compound & symmetry & method & remark & energy of formation [eV/atom] \\
\hline
HfZr5C3N3 & Cm & LAK & doubtful: it includes the strain energy of another functional's geometry & -1.28 \\
CaYSeS & #160 & SevenNet-0 (machine-learned potential) & - & -1.97 \\